Calculated properties

When a neutral Nb-on-Hf antisite (11-fold site) in Hf6NbSn2 (space group P31m) (27-atom cell) is calculated with r2SCAN, the mean outward shift of the defect site's first shell of neighbours is -0.037 Å and the largest shift of a host atom is 0.210 Å. We ran HSE03 on the (11-20) face of Zr4SnC2Se (space group P-6m2) (6.8 Å slab) and found that its work function is 3.23 eV. We ran r2SCAN on La3Y5Bi4As2Te2 (space group Cm) and found that its volume is 31.2 Å³ per atom. We ran HSE06 on an As dopant on a Bi site (site 1 of 3) in ordered Hf0.25Zr0.75Bi (space group Pmmn) (1 out of 16) and found that its substitution energy is -1.33 eV. When NbCoTe2 (space group Cmce) is calculated with PBEsol, the density of states within about 0.4 eV of the Fermi level is 0.853 states/eV per atom. We ran HSE06+D3(BJ) on the neutral S vacancy (site 4 of 6) in TiSn3S6Se2 (space group P3m1) (36 atoms per supercell) and found that its calculated gap between filled and empty levels is 0.133 eV, its net spin moment of the cell is 2 μB and its largest spin moment on one atom is 0.556 μB. When the (110) face of Rh3Pt (space group P4/mmm) (7.6 Å slab) is calculated with PBEsol, the density of states within about 0.2 eV of the Fermi level is 1.710 states/eV per atom. We ran mBEEF on NbIrNi4 (space group F-43m) and found that its density of states within about 0.4 eV of the Fermi level is 0.987 states/eV per atom.